Q: What does r2SCAN meta-GGA give for ScHf2Pd3 (space group Imma)?
A: The nearest neighbours (Hf–Pd) is 2.73 Å and the nearest neighbours (Sc–Pd) is 2.96 Å.

Task: estimate the r2SCAN+rVV10 result for NaZnAsSe3 (space group P21/m).
Answer: nearest neighbours (As–Se) 2.41 Å, nearest neighbours (Zn–Se) 2.45 Å and nearest neighbours (Na–Se) 3.01 Å

Task: estimate the r2SCAN+rVV10 result for Cs2AgPdBr5 (space group P4/mmm).
Answer: nearest neighbours (Pd–Br) 2.46 Å, nearest neighbours (Ag–Br) 2.59 Å and nearest neighbours (Cs–Br) 3.74 Å

Q: What does r2SCAN+rVV10 give for K2Li2CeSe4 (space group C2/m)?
A: The nearest neighbours (Li–Se) is 2.53 Å, the nearest neighbours (Ce–Se) is 2.85 Å and the nearest neighbours (K–Se) is 3.37 Å.

Task: estimate the r2SCAN meta-GGA result for IrPtSi4 (space group I41/amd).
Answer: nearest neighbours (Ir–Si) 2.46 Å and nearest neighbours (Pt–Si) 2.49 Å

Q: What does r2SCAN meta-GGA give for BaMgRuGa2 (space group P4/mmm)?
A: The nearest neighbours (Ru–Ga) is 2.43 Å, the nearest neighbours (Mg–Ru) is 2.51 Å and the nearest neighbours (Ba–Mg) is 3.44 Å.

Q: What does r2SCAN+rVV10 give for C9H9F3N2O3S (space group P21)?
A: The nearest neighbours (C–S) is 1.80 Å.

Task: estimate the r2SCAN+rVV10 result for C10H6Br4Cl2HgN2 (space group P-4b2).
Answer: nearest neighbours (C–H) 1.08 Å, nearest neighbours (C–N) 1.33 Å, nearest neighbours (C–C) 1.39 Å, nearest neighbours (C–Br) 1.89 Å, nearest neighbours (Hg–N) 2.38 Å and nearest neighbours (H–Cl) 2.63 Å

Task: estimate the r2SCAN meta-GGA result for CaScAg6 (space group C2/m).
Answer: nearest neighbours (Ag–Ag) 2.91 Å, nearest neighbours (Sc–Ag) 2.92 Å and nearest neighbours (Ca–Ag) 3.02 Å

Task: estimate the r2SCAN meta-GGA result for MgTiSn4 (space group I4/mcm).
Answer: nearest neighbours (Mg–Ti) 2.93 Å and nearest neighbours (Ti–Sn) 2.93 Å

Q: What does r2SCAN+rVV10 give for CsLi2OsBr8 (space group P-1)?
A: The nearest neighbours (Li–Br) is 2.42 Å, the nearest neighbours (Os–Br) is 2.44 Å and the nearest neighbours (Cs–Br) is 3.70 Å.

Task: estimate the r2SCAN+rVV10 result for Sr6SbP2Cl3 (space group C2/m).
Answer: nearest neighbours (Sr–P) 2.99 Å, nearest neighbours (Sr–Cl) 3.07 Å and nearest neighbours (Sr–Sb) 3.16 Å